Computed values

AlB$_{3}$N$_{2}$As$_{2}$ (R3m); DFT (PBEsol); density 4.497 g/cm³; mean distance to the nearest neighbour 1.841 Å; lattice constant a 3.148 Å; lattice constant c 30.62 Å; mean distance from the Al site to its 4 nearest neighbours 1.908 Å
CdSn$_{3}$Te$_{4}$ (cadmium tin telluride) (P$\bar{4}$3m); DFT (PBEsol); density 4.841 g/cm³; mean distance to the nearest neighbour 2.928 Å; lattice constant a 6.951 Å; mean distance from the Sn site to its 4 nearest neighbours 3.069 Å
3R-MoTe2 (R3m); rVV10; density 7.291 g/cm³; mean distance to the nearest neighbour 2.765 Å; lattice constant a 3.605 Å; lattice constant c 21.32 Å; mean distance from the Te site to its 3 nearest neighbours 2.766 Å [expt.: MoTe2 (P63/mmc): density 7.7 g/cm³]
Y$_{2}$Fe$_{2}$AlSb (yttrium iron aluminum antimonide) (Amm2); DFT (PBEsol); density 6.291 g/cm³; mean distance to the nearest neighbour 2.649 Å; lattice constant a 5.562 Å; lattice constant b 3.914 Å; lattice constant c 10.63 Å; mean distance from the Fe site to its 5 nearest neighbours 2.529 Å
LaBiTi2O6 (P3m1), at 2.5 GPa; DFT (PBE); density 6.552 g/cm³; mean distance to the nearest neighbour 2.097 Å; mean distance from the Ti site to its 4 nearest neighbours 1.961 Å
SnNa$_{2}$CSbO$_{7}$ (P2$_{1}$/m); DFT (PBEsol); density 3.728 g/cm³; mean distance to the nearest neighbour 1.801 Å; lattice constant a 5.686 Å; lattice constant b 7.236 Å; lattice constant c 8.890 Å; β of the conventional cell 90.80 °
ScGaSi$_{2}$O$_{7}$ (C2); DFT (PBEsol); density 3.923 g/cm³; mean distance to the nearest neighbour 1.706 Å; lattice constant a 6.331 Å; lattice constant b 8.307 Å; lattice constant c 4.654 Å; β of the conventional cell 102.0 °
Na$_{3}$BaLuSe$_{4}$ (sodium barium lutetium selenide) (P$\bar{4}$3m), uniaxial strain ε = +1% along [001]; DFT (PBEsol); density 3.939 g/cm³; mean distance to the nearest neighbour 2.817 Å; shortest distance from Se to its first shell of neighbours 2.689 Å; longest distance from Se to its first shell of neighbours 3.069 Å; mean transverse strain -0.367 %
intermetallic InPb$_{3}$ (Fm$\bar{3}$m); DFT (PBE); density 9.838 g/cm³; mean distance to the nearest neighbour 3.430 Å; lattice constant a 7.922 Å; mean distance from the In site to its 8 nearest neighbours 3.430 Å
CuNbO$_{3}$ (copper niobium oxide) (R$\bar{3}$c); DFT (PBE); density 6.019 g/cm³; mean distance to the nearest neighbour 1.999 Å; lattice constant a 5.211 Å; lattice constant c 14.39 Å; mean distance from the Cu site to its 3 nearest neighbours 1.994 Å
intermetallic MgCu$_{2}$ (P6/mmm); r2SCAN meta-GGA; density 5.926 g/cm³; mean distance to the nearest neighbour 2.543 Å; lattice constant a 4.189 Å; lattice constant c 2.791 Å; mean distance from the Mg site to its 12 nearest neighbours 2.792 Å [expt.: MgCu2 (Fd-3m): density 5.7924 g/cm³ (single crystal, 200 K)]
YAlN$_{2}$ (yttrium aluminum nitride) (R$\bar{3}$m); DFT (PBEsol); density 5.288 g/cm³; mean distance to the nearest neighbour 2.219 Å; lattice constant a 3.180 Å; lattice constant c 30.95 Å; mean distance from the Y site to its 6 nearest neighbours 2.341 Å
CoCuSn2 (P-6m2); DFT (PBE); density 8.242 g/cm³; mean distance to the nearest neighbour 2.570 Å; lattice constant a 4.061 Å; lattice constant c 10.15 Å; mean distance from the Co site to its 8 nearest neighbours 2.598 Å
PbTaCSn (R3m); r2SCAN+rVV10; density 9.642 g/cm³; mean distance to the nearest neighbour 2.342 Å; lattice constant a 3.362 Å; lattice constant c 27.39 Å; mean distance from the Ta site to its 3 nearest neighbours 2.040 Å
AlBAs2 (R3m); DFT (PBEsol); density 4.285 g/cm³; mean distance to the nearest neighbour 2.180 Å; lattice constant a 3.678 Å; lattice constant c 18.62 Å; mean distance from the As site to its first shell of neighbours 2.239 Å
MnKP$_{2}$S$_{7}$ (C2); DFT (PBE); density 2.262 g/cm³; mean distance to the nearest neighbour 2.195 Å; lattice constant a 8.683 Å; lattice constant b 9.930 Å; lattice constant c 6.549 Å; β of the conventional cell 98.45 °
GaAg$_{2}$BC$_{2}$ (P$\bar{6}$m2); DFT (PBEsol); density 7.222 g/cm³; mean distance to the nearest neighbour 2.099 Å; lattice constant a 3.097 Å; lattice constant c 8.865 Å; mean distance from the Ag site to its 12 nearest neighbours 2.850 Å
BiSc$_{2}$O$_{4}$I (P4/mmm); DFT (PBEsol); density 5.383 g/cm³; mean distance to the nearest neighbour 2.201 Å; lattice constant a 3.904 Å; lattice constant c 9.914 Å; mean distance from the I site to its 2 nearest neighbours 2.830 Å
Hg$_{6}$S$_{5}$Se (P3m1); r2SCAN meta-GGA; density 7.497 g/cm³; mean distance to the nearest neighbour 2.576 Å; lattice constant a 4.222 Å; lattice constant c 20.70 Å; mean distance from the Hg site to its 4 nearest neighbours 2.587 Å
intermetallic Fe$_{2}$CoMnNi$_{4}$ (Pmmm); DFT (PBEsol); density 8.746 g/cm³; mean distance to the nearest neighbour 2.441 Å; lattice constant a 3.439 Å; lattice constant b 3.577 Å; lattice constant c 7.103 Å; mean distance from the Mn site to its 12 nearest neighbours 2.521 Å
Ce3Ga (Pm-3m); DFT-LDA; density 9.089 g/cm³; mean distance to the nearest neighbour 3.163 Å; lattice constant a 4.474 Å; mean distance from the Ga site to its 12 nearest neighbours 3.163 Å
In (Fm$\bar{3}$m); DFT (PBEsol); density 7.438 g/cm³; mean distance to the nearest neighbour 3.310 Å; lattice constant a 4.681 Å; mean distance from the In site to its 12 nearest neighbours 3.310 Å [expt.: In (distorted cubic close-packed, I4/mmm): density 7.29 g/cm³ (298 K)]
MoMnN (C2/c); DFT (PBE); density 8.222 g/cm³; mean distance to the nearest neighbour 1.988 Å
SrBrI (P3m1); rev-vdW-DF2; density 4.007 g/cm³; mean distance to the nearest neighbour 3.137 Å; lattice constant a 4.646 Å; lattice constant c 6.526 Å; mean distance from the Sr site to its 6 nearest neighbours 3.173 Å